Calculated properties

We ran PBE+D3(BJ) on monoclinic ordered SnS₁.₅Se₀.₅ [Cm] (Cm order with 42% unlike pairs) and found that its configurational energy relative to the ordered Cm structure containing 38% unlike pairs is -0.519 meV/atom.